Computed values

When a pair of substitutional Co and Mn atoms on the Cu sublattice of Cu (No. 225) (108-site supercell) is calculated with PBEsol on rescaled r2SCAN geometries (remark: not checked against measurements; only an order of magnitude, with no vibrational entropy), the log10 of the equilibrium pairing constant (the pairs' concentration over the product of the lone atoms', all per host atom, in dilute solution at 100 °C) is 3.6 and the log10 of the equilibrium pairing constant (the pairs' concentration over the product of the lone atoms', all per host atom, in dilute solution at 400 °C) is 2.6. We ran PBEsol on rescaled r2SCAN geometries on the pair of substitutional Ge on the Si site and off-centre substitutional C on the Ni site in NiSi (No. 62) (MnP type structure, 96-site supercell) (remark: not checked against measurements; may include binding to the vacancy beside C; only an order of magnitude, with no vibrational entropy) and found that its log10 of the equilibrium pairing constant (the pairs' concentration over the product of the lone atoms', all per host atom, in dilute solution at 100 °C) is 2.7 and its log10 of the equilibrium pairing constant (the pairs' concentration over the product of the lone atoms', all per host atom, in dilute solution at 400 °C) is 1.8. We ran RPBE on rescaled r2SCAN geometries on the Al-H pair (Al on Mo's site and interstitial H) in Mo (Im-3m) (108-site supercell) (remark: not checked against measurements; only an order of magnitude, with no vibrational entropy) and found that its log10 of the equilibrium pairing constant (the pairs' concentration over the product of the lone atoms', all per host atom, in dilute solution at 100 °C) is 2.1 and its log10 of the equilibrium pairing constant (the pairs' concentration over the product of the lone atoms', all per host atom, in dilute solution at 400 °C) is 1.7.